Computed values

Calculations on an interstitial Rh in fluorinated silica glass (SiOF) containing 7% F (charge state +2, ground-state site in each structural model, averaged over models) with r2SCAN meta-GGA (remark: the glass is a bond-switching model) yield a Bader charge of Rh of 1.14 e and a net spin moment of 1 μB. Calculations on Rh single atom + V_S(top) + V_S(bottom), same column, in free-standing 1H-MoS$_2$ monolayer (relaxed adsorption geometry) with r2SCAN+rVV10 yield a Bader charge of Rh of -0.09 e, a Hirshfeld moment of Rh of 0.81 μB, a net spin moment of 1 μB and a shortest Rh-Mo distance of 2.57 Å. Calculations on a surface Rh atom (bonded to 9 Rh, and to Cl and Al of the adsorbate; 0.1 Å above the adsorbate-free surface's top heavy atom) beside intact adsorbed AlMe2Cl on pristine rhodium (111) substrate (surface coverage 1.01 nm⁻²) with r2SCAN on r2SCAN+rVV10 geometries (remark: partly dissociated, with a bond stretched by over 18%; at best metastable, as a reacted form is lower) yield a Bader charge of Rh (ground state) of 0.02 e and a Bader charge of Rh (with the core hole, counting its charge) of -0.08 e. With r2SCAN meta-GGA, we obtain for an extra Rh atom in amorphous HfO2 (charge +1, mean over cells' lowest sites) (remark: a learned potential made the glass) a Bader charge of Rh of 0.53 e and a net spin moment of 0 μB. With r2SCAN meta-GGA, we obtain for an extra Rh atom in amorphous Ir45Ta55 (relaxed from the largest voids, mean over sites) (remark: a learned potential made the glass) a Bader charge of Rh (at the easiest hop's saddle) of -0.93 e, a Bader volume of Rh (at the easiest hop's saddle) of 17.3 Å³, a magnetic moment of Rh (at the easiest hop's saddle) of 0.0 μB and a distance from Rh to its nearest atom (at the easiest hop's saddle) of 2.49 Å. With r2SCAN meta-GGA, we obtain for Rh on Pt's site at the top of the slip by 1/6[11-2] on (111) in Pt [Fm-3m] a Bader charge of Rh (on the site nearest the fault plane) of 0.28 e, a distance from Rh to its nearest atom (on the site nearest the fault plane) of 2.768 Å, a Bader charge of Rh (far from the fault) of 0.28 e, a distance from Rh to its nearest atom (far from the fault) of 2.767 Å and a relaxation volume (far from the fault) of -1.5 Å³. With r2SCAN+rVV10, we obtain for Rh adatom on free-standing single-layer hexagonal BN with a four-atom vacancy (one N plus its three nearest neighbours) whose 6 rim atoms are singly H-terminated (relaxed adsorption geometry) a Bader charge of Rh of 0.08 e, a Hirshfeld moment of Rh of 0.90 μB, a net spin moment of 1 μB, a shortest Rh-N distance of 2.14 Å and a shortest Rh-B distance of 2.21 Å. With r2SCAN meta-GGA, we obtain for Rh on Ru's site in amorphous Ru72B28 (mean over sites) (remark: a learned potential made the glass) a Bader charge of Rh of -0.21 e, a Bader volume of Rh of 13.7 Å³, a magnetic moment of Rh of 0.0 μB and a distance from Rh to its nearest atom of 2.16 Å. Calculations on an additional rhodium atom in the amorphous Si$_3$N$_4$ matrix (charge state 0, ground-state site in each structural model, averaged over models) with r2SCAN meta-GGA (remark: a learned potential made the glass; the guest binds to a flaw of the glass in some cells) yield a Bader charge of Rh of -0.14 e and a net spin moment of 1 μB. With r2SCAN+rVV10, we obtain for one Rh adatom on unsupported graphene with one missing C atom, under 2% biaxial tension (relaxed adsorption geometry) a Bader charge of Rh of 0.46 e, a Hirshfeld moment of Rh of 0.30 μB, a net spin moment of 1 μB and a shortest Rh-C distance of 1.88 Å. Calculations on Rh_W substitutional defect in amorphous W$_{36}$Si$_{14}$N$_{50}$ (averaged over the different sites) with r2SCAN meta-GGA (remark: a learned potential made the glass) yield a Bader charge of Rh of -0.11 e, a Bader volume of Rh of 16.3 Å³, a magnetic moment of Rh of 0.0 μB and a distance from Rh to its nearest atom of 2.14 Å. Calculations on an extra Rh atom in hydrogenated amorphous silicon nitride (SiN:H) with 20% H (charge 0, mean over cells) with r2SCAN meta-GGA (remark: the glass is a bond-switching model) yield a Bader charge of Rh (at the transition state of migration) of -0.02 e, a net spin moment (at the transition state of migration) of 1 μB, a distance from Rh to its nearest atom (at the transition state of migration) of 1.87 Å and a strain energy of the glass (at the transition state of migration) of 2.34 eV.